compound, space group, theory, decomposition energy ΔEd (compound minus competing phases) [meV atom⁻¹]
ordered Ba0.75Ca0.25TiO3, #99, r2SCAN, 20